r2SCAN+rVV10 on rev-vdW-DF2 geometries predicts that one Pd atom on free-standing monolayer 1H-NbS2 with one S vacancy in the upper face (remark: this method missed its lab check; noisy, as this method makes the sheet falsely magnetic) has a binding energy (at its deepest site, against the free atom, positive if bound) of 4.03 eV, an energy relative to the free atom (at the transition state for passing through) of -1.91 eV, an energy relative to an adatom on the pristine sheet (at its deepest site) of -0.73 eV and an energy relative to an adatom on the pristine sheet (at the transition state for passing through) of 1.39 eV.

rev-vdW-DF2 on r2SCAN+rVV10 geometries predicts that one Au atom on suspended single-layer 1H-MoS<sub>2</sub> containing one Mo vacancy (remark: the same calculation in r2SCAN+rVV10 missed its lab check) has a binding energy (at its deepest site, against the free atom, positive if bound) of 3.58 eV, an energy relative to the free atom (at the transition state for passing through) of -3.47 eV, an energy relative to an adatom on the pristine sheet (at its deepest site) of -2.69 eV and an energy relative to an adatom on the pristine sheet (at the transition state for passing through) of -2.57 eV.

r2SCAN+rVV10 predicts that isolated Re atom on a suspended pristine 1T-SnS<sub>2</sub> monolayer (remark: this method missed its lab check; may not be converged; a second code binds it more weakly) has a binding energy (at its deepest site, against the free atom, positive if bound) of 7.30 eV and an energy relative to the free atom (at the transition state for passing through) of -3.24 eV.

rev-vdW-DF2 on r2SCAN+rVV10 geometries predicts that an In adatom on monolayer 1H-MoS<sub>2</sub> (free-standing, one S vacancy in the upper face) under 4% biaxial tension (remark: the same calculation in r2SCAN+rVV10 missed its lab check) has a binding energy (at its deepest site, against the free atom, positive if bound) of 2.44 eV and an energy relative to the free atom (at the transition state for passing through) of 2.02 eV.

PBEsol on rescaled r2SCAN geometries predicts that the Zr-N pair (Zr on Cu's site and interstitial N) in copper [Fm-3m, cubic] (supercell with 108 lattice sites) (remark: not checked against measurements) has a binding energy (of the most stable configuration found, positive if they attract) of 1.080 eV.

HSE06+rVV10 on r2SCAN+rVV10 geometries predicts that lone chromium adatom on suspended monolayer 1H-MoSe<sub>2</sub> with one Mo vacancy and its entire first Se coordination shell of six atoms also vacant (remark: the same calculation in r2SCAN+rVV10 missed its lab check; the empty opening is metastable; a lower state that displaces an atom of the sheet isn't counted) has a binding energy (at its deepest site, against the free atom, positive if bound) of 4.14 eV and an energy relative to an adatom on the pristine sheet (at its deepest site) of -3.11 eV.

HSE06+rVV10 on r2SCAN+rVV10 geometries gives single-atom Sn on a suspended graphene sheet with a 4N-substituted divacancy rim (remark: the same calculation in r2SCAN+rVV10 missed its lab check) a binding energy (at its deepest site, against the free atom, positive if bound) of 5.29 eV, an energy relative to the free atom (at the transition state for passing through) of -2.12 eV, an energy relative to an adatom on the pristine sheet (at its deepest site) of -4.83 eV and an energy relative to an adatom on the pristine sheet (at the transition state for passing through) of -1.66 eV.

rev-vdW-DF2 on r2SCAN+rVV10 geometries predicts that an Pt adatom on monolayer 1H-MoS<sub>2</sub> (free-standing, one S vacancy in the upper face) under 6% biaxial tension (remark: the same calculation in r2SCAN+rVV10 missed its lab check) has a binding energy (at its deepest site, against the free atom, positive if bound) of 6.50 eV and an energy relative to the free atom (at the transition state for passing through) of -4.17 eV.

DFT (r2SCAN) predicts that the C-H pair (interstitial C and interstitial H) in iridium [Fm-3m, cubic] (supercell: 108 sites, separation: 4.70 Å, shared host neighbors: none, Ir neighbors: 6 for C, 6 for H) (remark: not checked against measurements) has a binding energy (positive if they attract) of -0.019 eV.

r2SCAN+rVV10 predicts that Ti single atom on a free-standing 1H-WS<sub>2</sub> monolayer with a single O-for-S substitution in the top S layer (remark: this method missed its lab check) has a binding energy (at its deepest site, against the free atom, positive if bound) of 2.73 eV, an energy relative to the free atom (at the transition state for passing through) of 0.58 eV, an energy relative to bulk Ti (at its deepest site) of 2.14 eV, an energy relative to bulk Ti (at the transition state for passing through) of 5.46 eV, an energy relative to an adatom on the pristine sheet (at its deepest site) of -0.86 eV and an energy relative to an adatom on the pristine sheet (at the transition state for passing through) of 2.46 eV.

PBEsol on rescaled r2SCAN geometries gives the Al-F pair (Al on Mo's site and F off-centre on a vacant Mo site) in Mo [Im-3m] (108-site supercell, 2.45 Å apart, on lattice sites 2.73 Å apart, sharing 1 host neighbour, F beside 4 Mo) (remark: the same calculation in r2SCAN missed its lab check on indium's pairs in Cu and Ag; may include binding to the vacancy beside F) a binding energy (positive if they attract) of 0.294 eV.

r2SCAN+rVV10 predicts that single Hf atom on freestanding 1H-WSe<sub>2</sub> monolayer with an Se divacancy formed by removing the top and bottom Se atoms of one column (remark: this method missed its lab check) has a binding energy (at its deepest site, against the free atom, positive if bound) of 5.80 eV, an energy relative to the free atom (at the transition state for passing through) of -2.71 eV, an energy relative to bulk Hf (at its deepest site) of 0.89 eV, an energy relative to bulk Hf (at the transition state for passing through) of 3.97 eV, an energy relative to an adatom on the pristine sheet (at its deepest site) of -4.02 eV and an energy relative to an adatom on the pristine sheet (at the transition state for passing through) of -0.94 eV.